Calculated properties

r2SCAN molecular dynamics predicts that the recoil ejection of GaCl from the surface of rearranged form of bare β-Ga2O3(010), then modified (O replaced by 2 Cl: 0.7 per nm²) (kick along the outward normal to the group GaCl as a whole with ligands that it shared with its neighbours, which has 3 Ga-O and 1 Cl-Ga bonds to the surface and whose Ga lies 0.93 Å below the highest atom, 1.37 nm² cell at 0 K, one trajectory after a recoil of 10.31 eV, the departing fragment being the kicked atoms with any ligands that hung on them, less any that have broken away) has a surface-normal kinetic energy of the escaping fragment at 148.15 fs of 0.97 eV and a surface-normal kinetic energy of the escaping fragment at 193.15 fs of 0.52 eV.